free-standing Hf0.5Zr0.5O2 slab (parent phase: polar orthorhombic Pca21, orientation: (001), cation layers: 3), bare faces, alternately stacked Hf and Zr planes, polar direction parallel to c
functional: r2SCAN+rVV10
remark: not checked against measurements; it may have no barrier to the lower form; only metastable
effective coordination number (ECN) in cation layer 1, counting from the positively polarised face: 4.7
effective coordination number (ECN) in cation layer 2, counting from the positively polarised face: 6.2
effective coordination number (ECN) in cation layer 3, counting from the positively polarised face: 5.0

a free-standing (001) film of 6 cation layers cut from monoclinic (P21/c) HfO2, with 2 × (O replaced by NH) on each face per 26 Å² cell
functional: r2SCAN+rVV10
remark: not checked against measurements
ECoN in cation layer 1 from the surface (mean of both sides): 5.0
ECoN in cation layer 2 from the surface (mean of both sides): 6.6
ECoN in cation layer 3 from the surface (mean of both sides): 6.7

vacuum-separated ZrO2 (011) slab containing 5 cation layers and constructed from the monoclinic structure (space group P21/c), zero adsorbate coverage
functional: r2SCAN+rVV10
remark: not checked against measurements
layer-resolved ECoN, cation layer 1 from the higher-E_vac surface: 4.6
layer-resolved ECoN, cation layer 2 from the higher-E_vac surface: 6.1
layer-resolved ECoN, cation layer 3 from the higher-E_vac surface: 6.8
layer-resolved ECoN, cation layer 4 from the higher-E_vac surface: 6.4
layer-resolved ECoN, cation layer 5 from the higher-E_vac surface: 5.2